Computed values

At the PBEsol level, monoclinic In3Sn (space group No. 8) shows a K0 of 39 GPa.

According to PET-MAD-S 1.6 (machine-learned potential), trigonal NbSiC2 (space group No. 156) has a K0 of 200 GPa.

At the PBE level, trigonal HgBe2STe2 (space group No. 156) shows a K0 of 50 GPa.

At the PBEsol level, GaIn2PAs2 (space group P3m1) shows a K0 of 62 GPa.

According to PET-MAD-S 1.6+D3(BJ) (machine-learned potential), trigonal Al3As2P (space group No. 156) has a K0 of 73 GPa.

According to r²SCAN, hexagonal ordered Si0.5Sn0.5 (space group No. 187) has a K0 of 63 GPa.

According to PBE, NaCl-type CsBr has a K0 of 10 GPa. In experiments on CsBr (CsCl type, Pm-3m), the bulk modulus is 15.5 GPa.

At the PBEsol level, AuAgZn2 (space group Fm-3m) shows a K0 of 130 GPa.